Computed values

delta-WN [P-6m2], +1.8% shear strain between [1-100] and [11-20] by r²SCAN => density of states within about 0.2 eV of the Fermi level 0.494 states/eV per atom, mean Fermi velocity 7.362 10⁵ m/s, energy relative to the unstrained cell 2.623 meV/atom, shear stress 4.574 GPa
CaPtSiGe<sub>2</sub> [I4mm, #107], -1.2% biaxial strain in the (110) plane by PBEsol+SOC => density of states within about 0.2 eV of the Fermi level 0.309 states/eV per atom
Ta2NbMo3 [R-3m] by LDA => density of states within about 0.2 eV of the Fermi level 0.760 states/eV per atom
WVN [P3m1, #156] by SOGGA => density of states within about 0.2 eV of the Fermi level 0.716 states/eV per atom, mean Fermi velocity 5.016 10⁵ m/s, Drude plasma energy (mean over directions) 6.918 eV, Drude plasma energy (in the basal plane) 6.695 eV, Drude plasma energy (along c) 7.344 eV, resistivity times mean free path, ρλ (mean over directions) 5.671 10⁻¹⁶ Ω m²